Calculations on orthorhombic ordered Hf0.5Ti1.5Ga [Pmc21, No. 26] with PBEsol (remark: without LO-TO splitting) yield a highest phonon wavenumber at q = 0 (without LO–TO splitting) of 303 1/cm.

With PBEsol, we obtain for trigonal CN3Nb3Zr [P3m1, No. 156] (remark: without LO-TO splitting) a highest phonon wavenumber at q = 0 (without LO–TO splitting) of 702 1/cm.

With WC, we obtain for tetragonal AlMoNi2 [P4/mmm, No. 123] (remark: without LO-TO splitting) a highest phonon wavenumber at q = 0 (without LO–TO splitting) of 336 1/cm.

With EAM (force field), we obtain for Fe5Pt3Pd2 [P4/mmm] (remark: without LO-TO splitting) a highest phonon wavenumber at q = 0 (without LO–TO splitting) of 239 1/cm.

Calculations on rhombohedral BaHfS3 [R-3c, No. 167] with PET-MAD-S 1.6 (machine-learned potential) (remark: without LO-TO splitting) yield a highest phonon wavenumber at q = 0 (without LO–TO splitting) of 446 1/cm.

With PBEsol, we obtain for Mg2Cd2ZnS5 [Cm] (remark: without LO-TO splitting) a highest phonon wavenumber at q = 0 (without LO–TO splitting) of 362 1/cm.

Calculations on monoclinic AsPSr2Zn [P21/m, No. 11] with PET-MAD-S 1.6 (machine-learned potential) (remark: without LO-TO splitting) yield a highest phonon wavenumber at q = 0 (without LO–TO splitting) of 367 1/cm.

With PBEsol, we obtain for tetragonal Sb2SnSr2 [P4/mbm, No. 127] (remark: without LO-TO splitting) a highest phonon wavenumber at q = 0 (without LO–TO splitting) of 153 1/cm.

Calculations on Ni2ZnAl2 [P-3m1] with PBEsol (remark: without LO-TO splitting) yield a highest phonon wavenumber at q = 0 (without LO–TO splitting) of 372 1/cm.

Calculations on TiV3 [Cmcm] with PBEsol (remark: without LO-TO splitting) yield a highest phonon wavenumber at q = 0 (without LO–TO splitting) of 268 1/cm.

With PET-OMAD-S (machine-learned potential), we obtain for orthorhombic Au2InSn [Pmmn, No. 59] (remark: without LO-TO splitting) a highest phonon wavenumber at q = 0 (without LO–TO splitting) of 176 1/cm.

Calculations on tetragonal AlIn2PSb2 [I-4m2, No. 119] with PBEsol (remark: without LO-TO splitting) yield a highest phonon wavenumber at q = 0 (without LO–TO splitting) of 325 1/cm.

Calculations on monoclinic CrFe5Ni6 [C2/m, No. 12] with PET-OMat-S (machine-learned potential) (remark: without LO-TO splitting) yield a highest phonon wavenumber at q = 0 (without LO–TO splitting) of 279 1/cm.

Calculations on FeNiCu2 [P4mm] with EAM (force field) (remark: without LO-TO splitting) yield a highest phonon wavenumber at q = 0 (without LO–TO splitting) of 291 1/cm.

With PBEsol, we obtain for Mg3Au4Zn [P4/mmm] (remark: without LO-TO splitting) a highest phonon wavenumber at q = 0 (without LO–TO splitting) of 277 1/cm.

With PBEsol, we obtain for triclinic Au4InSi [P-1, No. 2] (remark: without LO-TO splitting) a highest phonon wavenumber at q = 0 (without LO–TO splitting) of 332 1/cm.

Calculations on tetragonal Mo5Pt4 [I4/mmm, No. 139] with PBEsol (remark: without LO-TO splitting) yield a highest phonon wavenumber at q = 0 (without LO–TO splitting) of 238 1/cm.

Calculations on tetragonal CuFeHf2 [P4/mmm, No. 123] with PET-OMat-S (machine-learned potential) (remark: without LO-TO splitting) yield a highest phonon wavenumber at q = 0 (without LO–TO splitting) of 187 1/cm.

With PET-MAD-S 1.6 (machine-learned potential), we obtain for tetragonal HfPt2Si2 [I4/mmm, No. 139] (remark: without LO-TO splitting) a highest phonon wavenumber at q = 0 (without LO–TO splitting) of 573 1/cm.

Calculations on trigonal Hf3S4Se2 [P31m, No. 157] with rVV10 (remark: without LO-TO splitting) yield a highest phonon wavenumber at q = 0 (without LO–TO splitting) of 302 1/cm.

With MACE-MPA-0 (machine-learned potential), we obtain for cubic CoHfRhSc [F-43m, No. 216] (remark: without LO-TO splitting) a highest phonon wavenumber at q = 0 (without LO–TO splitting) of 221 1/cm.

With PET-OMat-S (machine-learned potential), we obtain for orthorhombic AlN2Y [Pna21, No. 33] (remark: without LO-TO splitting) a highest phonon wavenumber at q = 0 (without LO–TO splitting) of 721 1/cm.

With PET-OMat-S (machine-learned potential), we obtain for tetragonal AuCaZn3 [I4mm, No. 107] (remark: without LO-TO splitting) a highest phonon wavenumber at q = 0 (without LO–TO splitting) of 191 1/cm.

Calculations on monoclinic Nb4Ti [C2/m, No. 12] with PBEsol (remark: without LO-TO splitting) yield a highest phonon wavenumber at q = 0 (without LO–TO splitting) of 191 1/cm.

With PET-OMat-S (machine-learned potential), we obtain for monoclinic Ge2SeSnTe2 [Cm, No. 8] (remark: without LO-TO splitting) a highest phonon wavenumber at q = 0 (without LO–TO splitting) of 160 1/cm.

Calculations on monoclinic Ga3InSSe3 [Pm, No. 6] with rev-vdW-DF2 (remark: without LO-TO splitting) yield a highest phonon wavenumber at q = 0 (without LO–TO splitting) of 300 1/cm.

Calculations on tetragonal Ag3MnSe4 [I-42m, No. 121] with MACE-MPA-0 (machine-learned potential) (remark: without LO-TO splitting) yield a highest phonon wavenumber at q = 0 (without LO–TO splitting) of 267 1/cm.

With PBEsol, we obtain for orthorhombic Co4NiPt [Pmm2, No. 25] (remark: without LO-TO splitting) a highest phonon wavenumber at q = 0 (without LO–TO splitting) of 272 1/cm.

With PET-OMat-S (machine-learned potential), we obtain for YRhSb [F-43m] (remark: without LO-TO splitting) a highest phonon wavenumber at q = 0 (without LO–TO splitting) of 167 1/cm.

Calculations on In3GaN2As2 [Cm] with PET-OMAD-S+D3(BJ) (machine-learned potential) (remark: without LO-TO splitting) yield a highest phonon wavenumber at q = 0 (without LO–TO splitting) of 548 1/cm.

With PBEsol, we obtain for orthorhombic Ga2In2IrSr [Pmma, No. 51] (remark: without LO-TO splitting) a highest phonon wavenumber at q = 0 (without LO–TO splitting) of 317 1/cm.

With PBEsol, we obtain for monoclinic Cu2HgSSe3Si [Cm, No. 8] (remark: without LO-TO splitting) a highest phonon wavenumber at q = 0 (without LO–TO splitting) of 454 1/cm.